First-principles data

crystal & system & method & average AIM (Bader) charge of Bi [e] & average AIM (Bader) charge of Hf [e] & average AIM (Bader) charge of Zr [e] & average AIM (Bader) charge of O [e] \\
\hline
polar orthorhombic (Pca21) Hf0.5Zr0.5O2 with Bi on 12.5% of the cation sites and compensating vacancies on 3.12% of the O sites & stress-free, one quasi-random Hf14Zr14Bi4O62 cell & r²SCAN+rVV10 & 1.97 & 2.73 & 2.68 & -1.35 \\